Computed values

[r²SCAN] tetragonal MoY2C2 in P42/mnm, tetragonal: imaginary part of the interband dielectric function at 0.5 eV = 39, imaginary part of the interband dielectric function at 0.75 eV = 24, imaginary part of the interband dielectric function at 1 eV = 25, imaginary part of the interband dielectric function at 1.25 eV = 19, imaginary part of the interband dielectric function at 1.5 eV = 19, imaginary part of the interband dielectric function at 2 eV = 14
[r²SCAN] orthorhombic Cu4Sc3Si4 in Immm, orthorhombic: imaginary part of the interband dielectric function at 0.5 eV = 38, imaginary part of the interband dielectric function at 0.75 eV = 22, imaginary part of the interband dielectric function at 1 eV = 19, imaginary part of the interband dielectric function at 1.25 eV = 17, imaginary part of the interband dielectric function at 1.5 eV = 20, imaginary part of the interband dielectric function at 2 eV = 21
[r²SCAN] tetragonal CoFeLaP2 in I-4m2, tetragonal: imaginary part of the interband dielectric function at 0.5 eV = 50, imaginary part of the interband dielectric function at 0.75 eV = 28, imaginary part of the interband dielectric function at 1 eV = 29, imaginary part of the interband dielectric function at 1.25 eV = 22, imaginary part of the interband dielectric function at 1.5 eV = 17, imaginary part of the interband dielectric function at 2 eV = 18
[r²SCAN] orthorhombic Au3K2 in Immm, orthorhombic: imaginary part of the interband dielectric function at 3 eV = 3.3, imaginary part of the interband dielectric function at 5 eV = 3.2
[r²SCAN] rhombohedral AlZn2MgY4 in R-3m, rhombohedral: imaginary part of the interband dielectric function at 0.5 eV = 11, imaginary part of the interband dielectric function at 0.75 eV = 8.2, imaginary part of the interband dielectric function at 1 eV = 14, imaginary part of the interband dielectric function at 1.25 eV = 19, imaginary part of the interband dielectric function at 1.5 eV = 21, imaginary part of the interband dielectric function at 2 eV = 20
[r²SCAN] monoclinic Zn2Pd2Zr2Mg in C2/m, monoclinic: imaginary part of the interband dielectric function at 3 eV = 9.3, imaginary part of the interband dielectric function at 5 eV = 9.8
[r²SCAN] orthorhombic PtNiYLa in Amm2, orthorhombic: imaginary part of the interband dielectric function at 3 eV = 11, imaginary part of the interband dielectric function at 5 eV = 7.3
[r²SCAN] tetragonal Sn4Ga3In8 in P-4m2, tetragonal: imaginary part of the interband dielectric function at 0.5 eV = 311, imaginary part of the interband dielectric function at 0.75 eV = 162, imaginary part of the interband dielectric function at 1 eV = 90, imaginary part of the interband dielectric function at 1.25 eV = 55, imaginary part of the interband dielectric function at 1.5 eV = 37, imaginary part of the interband dielectric function at 2 eV = 20
[r²SCAN] monoclinic Ga3Ru4Sc2 in C2/m, monoclinic: imaginary part of the interband dielectric function at 0.5 eV = 50, imaginary part of the interband dielectric function at 0.75 eV = 38, imaginary part of the interband dielectric function at 1 eV = 31, imaginary part of the interband dielectric function at 1.25 eV = 32, imaginary part of the interband dielectric function at 1.5 eV = 31, imaginary part of the interband dielectric function at 2 eV = 19
[r²SCAN] monoclinic Ta3ZrN6 in P21/m, monoclinic: imaginary part of the interband dielectric function at 3 eV = 9.1, imaginary part of the interband dielectric function at 5 eV = 9.7
[r²SCAN] monoclinic SnRhAs in P21/c, monoclinic: imaginary part of the interband dielectric function at 0.5 eV = 70, imaginary part of the interband dielectric function at 0.75 eV = 42, imaginary part of the interband dielectric function at 1 eV = 26, imaginary part of the interband dielectric function at 1.25 eV = 19, imaginary part of the interband dielectric function at 1.5 eV = 17, imaginary part of the interband dielectric function at 2 eV = 16
[r²SCAN] tetragonal Sn3AlAg12 in P4/mmm, tetragonal: imaginary part of the interband dielectric function at 0.5 eV = 72, imaginary part of the interband dielectric function at 0.75 eV = 36, imaginary part of the interband dielectric function at 1 eV = 26, imaginary part of the interband dielectric function at 1.25 eV = 23, imaginary part of the interband dielectric function at 1.5 eV = 15, imaginary part of the interband dielectric function at 2 eV = 5.6
[r²SCAN] rhombohedral Pt2PdNi in R-3m, rhombohedral: imaginary part of the interband dielectric function at 0.5 eV = 74, imaginary part of the interband dielectric function at 0.75 eV = 80, imaginary part of the interband dielectric function at 1 eV = 60, imaginary part of the interband dielectric function at 1.25 eV = 34, imaginary part of the interband dielectric function at 1.5 eV = 27, imaginary part of the interband dielectric function at 2 eV = 21
[r²SCAN] orthorhombic Ni2LaGe in Pmma, orthorhombic: imaginary part of the interband dielectric function at 0.5 eV = 78, imaginary part of the interband dielectric function at 0.75 eV = 48, imaginary part of the interband dielectric function at 1 eV = 37, imaginary part of the interband dielectric function at 1.25 eV = 27, imaginary part of the interband dielectric function at 1.5 eV = 20, imaginary part of the interband dielectric function at 2 eV = 15
[r²SCAN] orthorhombic AgZr2N in Cmcm, orthorhombic: imaginary part of the interband dielectric function at 0.5 eV = 48, imaginary part of the interband dielectric function at 0.75 eV = 39, imaginary part of the interband dielectric function at 1 eV = 36, imaginary part of the interband dielectric function at 1.25 eV = 36, imaginary part of the interband dielectric function at 1.5 eV = 29, imaginary part of the interband dielectric function at 2 eV = 17
[r²SCAN] orthorhombic Ir5Hf2Ge in Pbam, orthorhombic: imaginary part of the interband dielectric function at 0.5 eV = 29, imaginary part of the interband dielectric function at 0.75 eV = 25, imaginary part of the interband dielectric function at 1 eV = 25, imaginary part of the interband dielectric function at 1.25 eV = 28, imaginary part of the interband dielectric function at 1.5 eV = 29, imaginary part of the interband dielectric function at 2 eV = 23